First-principles data

formula; space group; system; functional; κL ∥ a (within one 100 nm grain) [W/m-K]; b-axis lattice thermal conductivity of a single 100 nm grain [W/m-K]; phonon thermal conductivity in the c direction inside one 100 nm grain [W/m-K]
epsilon-vanadyl phosphate; Cc, #9; at a temperature of 300 K; r2SCAN; 5.7; 2.8; 5.0
orthorhombic Al2SnO4; Ama2, #40; at a temperature of 600 K; r2SCAN; 2.1; 2.5; 2.2
MgCdTeSe; Cc; at 300 K; r²SCAN+rVV10; 2.3; 2.0; 2.2
orthorhombic Sr2BiVO6; Cmc2_1, #36; at a temperature of 300 K; r2SCAN; 1.2; 0.70; 2.1
hexagonal WMoTeSe3; P-6m2, #187; at a temperature of 600 K; r²SCAN+rVV10; 12; 12; 0.33
tetragonal Na3AuO2; P4_2/mnm, #136; at a temperature of 300 K; r2SCAN; 2.0; 2.0; 2.6
trigonal La3Ga5ZrO14; P321, #150; at a temperature of 300 K; r2SCAN; 1.2; 1.2; 1.6
tetragonal gadolinium thiophosphate; I4_1/acd, #142; at a temperature of 300 K; r2SCAN; 1.1; 1.1; 1.2
La3NbO7; Pnma; at 300 K; r2SCAN; 2.0; 1.5; 1.4
monoclinic cobalt diarsenide; -; at a temperature of 300 K; r2SCAN; 15; 18; 16
orthorhombic CaSc2S4; Pnma, #62; at a temperature of 600 K; r2SCAN; 1.1; 2.4; 1.4
Gd3CuGeS7; P63; at 300 K; r2SCAN; 1.3; 1.3; 1.6
orthorhombic MgZn2CrN4; Pmn2_1, #31; at a temperature of 600 K; r2SCAN; 6.3; 5.0; 5.7
Mg6MnVO8; P4/mmm; at 300 K; r²SCAN+U; 14; 14; 8.8
NASICON-type CsHf2(PO4)3; -; at a temperature of 600 K; r2SCAN; 1.1; 1.1; 1.2
tetragonal MgMn2F6; P4_2/mnm, #136; at a temperature of 300 K; r²SCAN+U; 5.0; 5.0; 5.7